Simulation summary

| Compound | Space group | Case | Method | Remark | Result |
|---|---|---|---|---|---|
| cerium rhodium germanide (CeRh2Ge2) | I4/mmm | (1 0 0) surface, 4.1 Å thick film | LDA+SOC | - | density of electronic states g(E) within roughly 0.2 eV on either side of the Fermi level 1.974 states/eV per atom; maximum absolute site-resolved orbital moment m_orb 0.324 μB |
| Zr6B2CS3 | C2/m | (100) surface, 15.0 Å film | PBEsol | - | density of electronic states g(E) within roughly 0.2 eV on either side of the Fermi level 0.302 states/eV per atom |
| titanium niobium germanide (TiNb2Ge6) | C222 | - | HISS | - | density of electronic states g(E) within roughly 0.2 eV on either side of the Fermi level 0.217 states/eV per atom |
| Zr-In-Al compound ZrIn2Al | I4/mmm | (1 0 0) surface, 6.2 Å thick film | r2SCAN+D3(BJ) | - | density of electronic states g(E) within roughly 0.2 eV on either side of the Fermi level 0.625 states/eV per atom |
| titanium molybdenum nitride (Ti3MoN2) | C2/m | (1 0 0) surface, 8.5 Å thick film | HSEsol | - | density of electronic states g(E) within roughly 0.2 eV on either side of the Fermi level 0.353 states/eV per atom |
| Y-Sc-Pd-In compound YSc2Pd4In | R-3m | - | HSE06 | - | density of electronic states g(E) within roughly 0.2 eV on either side of the Fermi level 0.413 states/eV per atom |
| Pt-Ag compound Pt5Ag6 | - | (100) slab, around 9 Å thick, {211} surface in the parent cubic setting, substitutional Ni on the outermost Pt sites | HSE06 | - | density of electronic states g(E) within roughly 0.2 eV on either side of the Fermi level 0.285 states/eV per atom; spin polarization ratio near the Fermi energy 0.10 %; largest atomic spin magnetic moment 1.020 μB |
| Ba-Sr-Pt compound Ba3Sr2Pt | - | (100) slab, thickness t ≈ 9 Å (ordered-cell indices), Ca substitution at the outermost Ba sites | PBEsol | - | density of electronic states g(E) within roughly 0.2 eV on either side of the Fermi level 0.903 states/eV per atom |
| Co-Pt-Ni compound Co2Pt5Ni3 | C2/m | (1 0 0) surface, 8.1 Å thick film | r2SCAN | - | density of electronic states g(E) within roughly 0.2 eV on either side of the Fermi level 0.786 states/eV per atom; spin polarization ratio near the Fermi energy -55.66 %; largest atomic spin magnetic moment 2.265 μB |
| Au-Al compound Au4Al3 | I4/mmm | (1 1 0) surface, 9.8 Å thick film | r2SCAN | - | density of electronic states g(E) within roughly 0.2 eV on either side of the Fermi level 0.298 states/eV per atom |
| Nb-Ir-Rh compound Nb5IrRh4 | P4/mmm | - | EV93 | - | density of electronic states g(E) within roughly 0.2 eV on either side of the Fermi level 0.837 states/eV per atom |
| Zr6Mn7 | R-3m | (10-11) surface, 12.5 Å film | HSE06 | - | density of electronic states g(E) within roughly 0.2 eV on either side of the Fermi level 0.667 states/eV per atom |
| Fe2Pd3Au | P4/mmm | (110) surface, 3.9 Å film | r2SCAN | - | density of electronic states g(E) within roughly 0.2 eV on either side of the Fermi level 0.709 states/eV per atom; spin polarization ratio near the Fermi energy -55.56 %; largest atomic spin magnetic moment 3.466 μB |
| Pt-Cu compound PtCu8 | I4/mmm | (0 0 1) surface, 3.6 Å thick film | PBEsol | doubtful | density of electronic states g(E) within roughly 0.2 eV on either side of the Fermi level 0.319 states/eV per atom |
| Rh-Co-Pt compound RhCo2Pt | I-4m2 | - | HISS | - | density of electronic states g(E) within roughly 0.2 eV on either side of the Fermi level 0.380 states/eV per atom; spin polarization ratio near the Fermi energy -46.44 %; largest atomic spin magnetic moment 2.216 μB |
| Nb-Ir compound Nb8Ir | I4/mmm | (1 0 0) surface, 14.5 Å thick film | vdW-DF2 | - | density of electronic states g(E) within roughly 0.2 eV on either side of the Fermi level 1.072 states/eV per atom |
| ZrNbMn4 | P-3m1 | (10-10) surface, 8.3 Å film | r2SCAN+rVV10 | - | density of electronic states g(E) within roughly 0.2 eV on either side of the Fermi level 1.053 states/eV per atom; spin polarization ratio near the Fermi energy -12.16 %; largest atomic spin magnetic moment 4.009 μB |
| magnesium rhodium cobalt silicide (MgRhCoSi) | F-43m | (1 1 0) surface, 6.2 Å thick film | r2SCAN | - | density of electronic states g(E) within roughly 0.2 eV on either side of the Fermi level 0.651 states/eV per atom |
| BaCaGa | P4/nmm | (101) surface, 17.2 Å film | vdW-DF3-opt2 | - | density of electronic states g(E) within roughly 0.2 eV on either side of the Fermi level 1.552 states/eV per atom |
| Pd-Sn compound Pd5Sn | Cmmm | (1 0 0) surface, 8.0 Å thick film | HISS | - | density of electronic states g(E) within roughly 0.2 eV on either side of the Fermi level 0.319 states/eV per atom |
| Mn2As | F-43m | (110) surface, 5.8 Å film | LDA | doubtful | density of electronic states g(E) within roughly 0.2 eV on either side of the Fermi level 0.876 states/eV per atom; spin polarization ratio near the Fermi energy 21.41 %; largest atomic spin magnetic moment 2.606 μB |
| samarium palladium phosphide (SmPdP) | P63/mmc | - | PBEsol | - | density of electronic states g(E) within roughly 0.2 eV on either side of the Fermi level 2.845 states/eV per atom; spin polarization ratio near the Fermi energy 92.86 %; largest atomic spin magnetic moment 5.467 μB |
| Nb5In | P4/mmm | - | r2SCAN | - | density of electronic states g(E) within roughly 0.2 eV on either side of the Fermi level 0.759 states/eV per atom |
| Pd-Au-Ag compound PdAuAg4 | C2/m | (1 0 0) surface, 8.5 Å thick film | r2SCAN+SOC | - | density of electronic states g(E) within roughly 0.2 eV on either side of the Fermi level 0.298 states/eV per atom |